Simulation summary

compound & symmetry & system & functional & remark & result \\
\hline
LuAu4 & I4/m & r2SCAN structure & DFT-PBEsol & - & resistivity–mean free path product for transport along a, constant-λ approximation 16.7 ×10⁻¹⁶ Ω m²; c-axis ρ₀λ figure of merit in the constant-mean-free-path approximation 15.5 ×10⁻¹⁶ Ω m²; ρ×λ figure of merit (constant mean free path, from the isotropic average of the conductivity tensor) 16.3 ×10⁻¹⁶ Ω m² \\
bare a-InGaZnO$_{4}$ & - & surface O atom (bonded to 2 Ga, and to B of the adsorbate; 0.4 Å below the adsorbate-free surface's top heavy atom) beside intact adsorbed BCl3, adsorbed at an areal density of 0.86/nm² & HSE06 ΔSCF on r²SCAN+rVV10 geometries & its lab check passed, but had no case like this; one small patch, and a learned potential made the glass; partly dissociated, with a bond stretched by over 18%; at best metastable, as a reacted form is lower & O 1s XPS peak position on a binding-energy scale zeroed at the adsorbate-free surface's vacuum level and calibrated with one measured line 537.88 eV; O 1s binding energy shift relative to the substrate peak 1.83 eV \\
pristine (110) facet of Mo & - & ordered monolayer of the sulfonic acid C4H10O3S (R-SO3H → RSO3* + ½ H2, R = butyl), 4.09 molecules/nm², 2 per cell & BEEF-vdW on rev-vdW-DF2 geometries & not checked against measurements & ΔE$_{rxn}$ per molecule (vs uncoated surface + gas, negative if favourable) -2.40 eV; WF of the uncoated surface 4.79 eV \\
near-interfacial V_O defect with one H atom added, a-Al$_{2}$O$_{3}$ on a-InGaZnO$_{4}$ & - & in the amorphous Al$_{2}$O$_{3}$, 2.0 Å away from interface 2 & DFT-HSE06 & one site in one model; not checked against measurements & H binding energy at fixed charge state q = +1 (free-atom reference, positive = bound) 4.15 eV \\
Na adatom on freestanding monolayer 1T-HfS$_{2}$ & - & - & rev-vdW-DF2 & a shallow level, mostly set by the cell's size; depends on the cell's size; such values missed their lab check & (+/0) defect level above the top of the valence band 1.01 eV; (+/0) defect level below the bottom of the conduction band 0.21 eV; vacuum-referenced (+1/0) charge transition level -5.51 eV \\
the gas-phase dissociative electron attachment e⁻ + SnCl3(OiPr) → SnCl3⁻ + OiPr & - & - & ωB97M-V//ωB97X-D3(BJ) & not checked against measurements & 0 K thermochemical threshold energy -0.94 eV \\
AlNb$_{4}$C$_{3}$ MAX phase & - & crystal structure from r2SCAN & HSE06 + Boltzmann transport with a constant mean free path & the same calculation in r2SCAN missed its lab check; so anisotropic that a polycrystal's value can lie far from the mean & low-field Hall coefficient R$_{0}$ for H ∥ a at T = 295 K -12.0 ×10⁻¹⁰ m³/C; R$_{H}$ (ordinary, B → 0, B ∥ c, T = 295 K, negative if electron-like) -3.93 ×10⁻¹⁰ m³/C; ordinary Hall coefficient R$_{0}$ in the weak-field limit at 295 K, averaged over directions (negative for electron-like carriers) -9.28 ×10⁻¹⁰ m³/C \\
amorphous oxide of In and Ga in the atomic ratio 3:1 & - & In atom (bonded to 5 O; 2.56 Å from the defect) at an O vacancy holding one H (charge +1; as H on metal; the missing O was bonded to 4 In; nearest metals In at 2.0 Å, In at 2.4 Å, In at 2.5 Å, In at 2.6 Å and In at 3.2 Å) & HSE06 on r²SCAN geometries & such values missed their lab check, which had only other elements; a learned potential made the glass & nuclear quadrupole interaction constant C_Q(¹¹⁵In) -237 MHz \\
dissociative electron attachment to gas-phase TeOF yielding O⁻ and TeF & - & - & r²SCAN-D4//ωB97X-D3(BJ) & not checked against measurements & 0 K thermochemical threshold energy 2.66 eV \\
amorphous sp²-bonded BN & - & one He atom, at one cell's lowest site, centred 3.14 Å from the nearest atom of the undisturbed glass, closest contact He to B 3.14 Å & rev-vdW-DF2 on r²SCAN+rVV10 geometries & not checked against measurements; the glass is a bond-switching model & E$_{sol}$ (vs. free gas, < 0 if bound) -0.06 eV \\
β-Si$_{3}$N$_{4}$(0001) functionalized with NH$_{2}$ at 6.0/nm² and NH at 6.0/nm² & - & band of the rock of NH2 bonded to Si (7 modes per cell) at the reacting site before the step N-H* + MoF6 → N-MoF5* + HF, slab model with a cell area of 1.5 nm² & rev-vdW-DF2 & such values missed their lab check in r2SCAN+rVV10 & intensity-weighted centroid of the harmonic frequencies 859 cm^-1 \\
single gas-phase pair of neutral Al and Pb atoms & - & lowest electronic state found, relative to the separated-atom limit & scalar-relativistic MP2 & not checked against measurements; lacks spin-orbit coupling, which matters here & interaction energy at a separation of 1.6 Å 11.31 eV; interaction energy at a separation of 1.8 Å 4.492 eV; interaction energy at a separation of 2 Å 0.967 eV; interaction energy at a separation of 2.2 Å -0.887 eV; interaction energy at a separation of 2.4 Å -1.766 eV \\
gas-phase ion-pair formation e⁻ + tBuCHO → (CH3)3CCO⁺ + H⁻ + e⁻ & - & parent molecule: 2,2-dimethylpropanal & ωB97M-V//ωB97X-D3(BJ) & not checked against measurements & 0 K thermochemical threshold energy 9.40 eV \\
the gas-phase reaction Ge(C5Me5)2 → Ge(C5Me5) + C5Me5 & - & - & a collision-limit estimate on r²SCAN-D4//PBE0-D3(BJ) & not checked against measurements & log10(k∞,max/s⁻¹) at 200 °C -2.8; log10(k∞,max/s⁻¹) at 300 °C 1.6; log10(k∞,max/s⁻¹) at 400 °C 4.6 \\
a-HfO$_{2}$ on a-SiO$_{2}$ & - & O atom (bonded to 1 Si at 1.65 Å and 2 Hf at 2.14 to 2.32 Å; 2.3 Å from the defect's centre; 1.2 Å into the amorphous HfO2 from the interface) at an O vacancy (charge +2; 2.7 Å into the amorphous HfO2 from the interface) in a stack & r²SCAN ΔSCF on HSE06 geometries & atoms' shifts narrowly missed their lab check; one small model of the interface; includes a wider rearrangement of the stack & O 1s core-electron binding energy shift (ΔCEBE), zeroed at the interior average of the amorphous HfO$_{2}$ film without the defect 2.06 eV \\
amorphous Ga-Zn oxide (Ga:Zn = 1:1) & - & O atom (bonded to 2 Ga and 1 Zn; 2.73 Å from the defect) (the lower in coupling of 2 such) at an O vacancy holding two H (charge 0; as two H on metals; the missing O was bonded to 2 Ga and 2 Zn; nearest metals Ga at 1.9 Å, Zn at 2.3 Å, Zn at 2.7 Å, Zn at 3.0 Å and Ga at 3.0 Å) & LAK on r²SCAN geometries & such values missed their lab check; a learned potential made the glass & ¹⁷O quadrupole coupling C_Q (eQV_zz/h) -4.85 MHz \\
O at the Ir/α-Al$_{2}$O$_{3}$ coincidence phase boundary, (111) plane of Ir against the Al-terminated (0001) plane of α-Al$_{2}$O$_{3}$ & - & 0.77 nm² of interface per solute atom, surface cell ratio 3:1, relative rotation 30°, residual Al$_{2}$O$_{3}$ strain -1.1% / -1.1% & DFT-PBEsol & the same calculation in r2SCAN missed its lab check; an idealized interface, with no sites tried inside the Al2O3; the cell's two interfaces act on each other across the thin layer & Rice-Wang strengthening energy per solute atom (positive = strengthening, negative = embrittling), solute remaining on the Ir surface -2.21 eV \\
amorphous Al2O3 with 7.2 OH per nm² & - & inhibitor layer of trimethoxy(phenyl)silane (bound by SiPh(OMe)3 + H* → SiC8H11O2* + CH4O), 1.11 nm² cell & rev-vdW-DF2//r²SCAN+rVV10 & r2SCAN+rVV10 missed its lab check on layers' densities and losses; one patch of a glass that a learned potential made; sensitive to the site; the full layer is bonded otherwise than a lone molecule; the slab has a lower form & ΔE$_{rxn}$ per added molecule, 1.8 → 2.7 nm⁻² -0.23 eV; ΔE$_{rxn}$ per added molecule, 2.7 → 3.6 nm⁻² 0.91 eV \\
NH3 adsorbed on bare Cu(111) & - & coverage 1.14 per nm², intact & r²SCAN+rVV10 & this method missed its lab check & E$_{slab}$+ads − E$_{slab}$ − E$_{ads}$,free -0.81 eV \\
monoclinic HfO$_{2}$ & P2$_{1}$/c & Cd$_{Hf}$, spin-polarized, total moment 1 μB at charge state -1 and 0 μB at charge state -2 & DFT-HSE06 & one charge is never the lowest (negative U); such values missed their lab check & luminescence band width at 0 K for capture of an electron by the defect with charge -1 0.56 eV \\
dissociative electron attachment to gas-phase BF$_{2}$(OH) yielding F⁻ and BF(OH) & - & - & B2GP-PLYP-D3(BJ)//ωB97X-D3(BJ) & not checked against measurements & 0 K thermochemical threshold energy 3.84 eV \\
MgO & Fm$\bar{3}$m & V$_{O}$, charge-state-specific ground-state geometry & DD-r²SCAN & not checked against measurements & relaxation volume of the defect with charge 0 2.1 Å^3; strain derivative of the formation energy in charge state 0 under tensile biaxial strain in the (001) plane -33 meV/%; dE_f/dε (uniaxial stress ∥ [110], tensile ε > 0, q = 0) -15 meV/% \\
fluorine-terminated silicon (100) in the 2×1 reconstruction (one F at each end of every dimer) & - & one impact of a neutral 50 eV Ar atom, incident along the normal, on a line that passes 1.31 Å from Si 2.5 Å below the top and 0.63 Å from Si 3.9 Å below the top, slab at 0 K, depths below the host's highest atom, negative above it & r²SCAN molecular dynamics & one trajectory, not a mean & projectile depth at 26.2 fs -0.09 Å; projectile depth at 30.5 fs 0.56 Å; projectile depth at 48 fs 2.67 Å; projectile depth at 56 fs 2.97 Å; projectile depth at 221 fs 3.96 Å; projectile depth at 326 fs 2.26 Å \\
4H-SiC & - & Ta$_{Si}$, charge-state-specific ground-state geometry & DFT-HSE06 & not checked against measurements & relaxation volume at charge +1, Fermi level at the top of the valence band 7.2 Å^3; relaxation volume ΔV$_{rel}$ of the +1 charge state, Fermi energy at the conduction band edge 7.6 Å^3; formation energy shift per percent of tensile biaxial (001) strain, q = +1, at E$_{F}$ = E$_{V}$ -267 meV/%; formation energy strain slope, uniaxial tension ∥ [100], q = +1, E$_{F}$ − E$_{VBM}$ = 0 -106 meV/% \\